Simulation summary

formula	symmetry	system	theory	largest on-site spin moment [Bohr magnetons]
MnFe2Al	Immm	biaxially strained by +0.75% in the (100) plane ({110} in cubic notation)	LDA	2.057
BeSiP2	R3m	neutral Be vacancy, 52-atom cell	HSE06	0.190